First-principles data

Formula, Symmetry, Case, Theory, Result
rock-salt scandium monosulfide, No. 225, "+3% (111) biaxial strain, out-of-plane dimension fixed", DFT (PBE), "bulk resistivity × MFP, basal plane 9.030 10⁻¹⁶ Ω m²; ρλ figure of merit for c-axis transport 8.991 10⁻¹⁶ Ω m²"
rock-salt titanium carbide, No. 225, "(001) biaxial strain, ε = +1.2%", rev-vdW-DF2, "bulk resistivity × MFP, basal plane 24.52 10⁻¹⁶ Ω m²; ρλ figure of merit for c-axis transport 25.59 10⁻¹⁶ Ω m²; E(ε) − E(0) 5.054 meV per atom; average in-plane normal stress (+ tensile, − compressive) 6.670 GPa"
tantalum, No. 229, "(001) biaxial strain, ε = -1.5%", DFT (PBEsol), "bulk resistivity × MFP, basal plane 4.008 10⁻¹⁶ Ω m²; ρλ figure of merit for c-axis transport 4.270 10⁻¹⁶ Ω m²; E(ε) − E(0) 6.351 meV per atom; average in-plane normal stress (+ tensile, − compressive) -4.035 GPa"
rock-salt NbC, Fm-3m, "+1.5% uniaxial strain along [001], other dimensions held", DFT (r2SCAN), "bulk resistivity × MFP, basal plane 7.196 10⁻¹⁶ Ω m²; ρλ figure of merit for c-axis transport 7.307 10⁻¹⁶ Ω m²; E(ε) − E(0) 4.884 meV per atom; longitudinal stress in uniaxial tension (+) or compression (−) 9.153 GPa"
Nb, Im-3m, +0.75% biaxial strain in the (001) plane, optB86b-vdW, "bulk resistivity × MFP, basal plane 3.876 10⁻¹⁶ Ω m²; ρλ figure of merit for c-axis transport 3.797 10⁻¹⁶ Ω m²"
CsCl-type ScAg, -, +2% [001] uniaxial strain, DFT (PBEsol), "bulk resistivity × MFP, basal plane 10.39 10⁻¹⁶ Ω m²; ρλ figure of merit for c-axis transport 9.641 10⁻¹⁶ Ω m²; E(ε) − E(0) 0.491 meV per atom; longitudinal stress in uniaxial tension (+) or compression (−) 0.669 GPa"
lutetium, No. 194, -, DFT (r2SCAN), "bulk resistivity × MFP, basal plane 15.46 10⁻¹⁶ Ω m²; ρλ figure of merit for c-axis transport 5.978 10⁻¹⁶ Ω m²"
fcc Ir, Fm-3m, +1.5% biaxial strain in the (001) plane, DFT (PBE), "bulk resistivity × MFP, basal plane 3.670 10⁻¹⁶ Ω m²; ρλ figure of merit for c-axis transport 3.917 10⁻¹⁶ Ω m²; E(ε) − E(0) 11.69 meV per atom; average in-plane normal stress (+ tensile, − compressive) 8.002 GPa"
tantalum carbide TaC2, No. 191, -, DFT (LDA), "bulk resistivity × MFP, basal plane 4.438 10⁻¹⁶ Ω m²; ρλ figure of merit for c-axis transport 4.078 10⁻¹⁶ Ω m²"
CsCl-type rhodium aluminide, -, -1% [111] uniaxial strain, DFT (PBEsol), "bulk resistivity × MFP, basal plane 16.77 10⁻¹⁶ Ω m²; ρλ figure of merit for c-axis transport 17.13 10⁻¹⁶ Ω m²; E(ε) − E(0) 1.327 meV per atom; longitudinal stress in uniaxial tension (+) or compression (−) -3.220 GPa"
indium gold palladium antimonide InAuPdSb, No. 156, in the InAuCuSb lattice, DFT (PBEsol), "bulk resistivity × MFP, basal plane 10.00 10⁻¹⁶ Ω m²; ρλ figure of merit for c-axis transport 17.93 10⁻¹⁶ Ω m²"
white tin (tin), -, at a pressure of 6 GPa, PW91, "bulk resistivity × MFP, basal plane 7.735 10⁻¹⁶ Ω m²; ρλ figure of merit for c-axis transport 9.066 10⁻¹⁶ Ω m²"
MoTiN2, P-6m2, -, DFT (r2SCAN), "bulk resistivity × MFP, basal plane 10.43 10⁻¹⁶ Ω m²; ρλ figure of merit for c-axis transport 14.93 10⁻¹⁶ Ω m²"
tantalum niobium molybdenum phosphide TaNbMoP3, No. 156, -, DFT (PBEsol), "bulk resistivity × MFP, basal plane 16.42 10⁻¹⁶ Ω m²; ρλ figure of merit for c-axis transport 21.73 10⁻¹⁶ Ω m²; polycrystalline Poisson's ratio ν (Hill average) 0.243; longitudinal sound velocity v_l (polycrystalline) 6.808 km s⁻¹; transverse sound velocity v_t of the polycrystalline aggregate 3.967 km s⁻¹; Debye temperature Θ_D from the average sound velocity 530.8 K"
intermetallic Cu2RhPt, No. 139, in the Ru2RhPt lattice, DFT (r2SCAN), "bulk resistivity × MFP, basal plane 6.098 10⁻¹⁶ Ω m²; ρλ figure of merit for c-axis transport 8.851 10⁻¹⁶ Ω m²"
hexagonal magnesium diboride, -, -, DFT (PBEsol), "bulk resistivity × MFP, basal plane 8.312 10⁻¹⁶ Ω m²; ρλ figure of merit for c-axis transport 10.64 10⁻¹⁶ Ω m²"
body-centered cubic lithium, -, "+1.6% (001) biaxial strain, out-of-plane dimension fixed", WC, "bulk resistivity × MFP, basal plane 9.617 10⁻¹⁶ Ω m²; ρλ figure of merit for c-axis transport 9.624 10⁻¹⁶ Ω m²"
tantalum vanadium carbide TaVC2, No. 164, in the MoVC2 lattice, DFT (PBEsol), "bulk resistivity × MFP, basal plane 6.897 10⁻¹⁶ Ω m²; ρλ figure of merit for c-axis transport 9.131 10⁻¹⁶ Ω m²"
alpha-Ti, P63/mmc, -, DFT (r2SCAN), "bulk resistivity × MFP, basal plane 12.94 10⁻¹⁶ Ω m²; ρλ figure of merit for c-axis transport 10.44 10⁻¹⁶ Ω m²"
TiRuCN, P3m1, -, DFT (r2SCAN), "bulk resistivity × MFP, basal plane 17.13 10⁻¹⁶ Ω m²; ρλ figure of merit for c-axis transport 74.55 10⁻¹⁶ Ω m²"
intermetallic NiCuAl2, No. 123, in the RuCuAl2 lattice, DFT (PBEsol), "bulk resistivity × MFP, basal plane 9.954 10⁻¹⁶ Ω m²; ρλ figure of merit for c-axis transport 11.46 10⁻¹⁶ Ω m²"
Ti2HfCN2, No. 139, -, DFT (r2SCAN), "bulk resistivity × MFP, basal plane 8.762 10⁻¹⁶ Ω m²; ρλ figure of merit for c-axis transport 8.068 10⁻¹⁶ Ω m²; polycrystalline Poisson's ratio ν (Hill average) 0.206; longitudinal sound velocity v_l (polycrystalline) 8.039 km s⁻¹; transverse sound velocity v_t of the polycrystalline aggregate 4.893 km s⁻¹; Debye temperature Θ_D from the average sound velocity 733.5 K"
hexagonal silver oxide, -, in the Ag2F lattice, DFT (PBEsol), "bulk resistivity × MFP, basal plane 11.10 10⁻¹⁶ Ω m²; ρλ figure of merit for c-axis transport 11.80 10⁻¹⁶ Ω m²"
copper, -, "-2.25% (001) biaxial strain, out-of-plane dimension fixed", DFT (PBEsol), "bulk resistivity × MFP, basal plane 6.321 10⁻¹⁶ Ω m²; ρλ figure of merit for c-axis transport 6.254 10⁻¹⁶ Ω m²; average in-plane normal stress (+ tensile, − compressive) -9.378 GPa"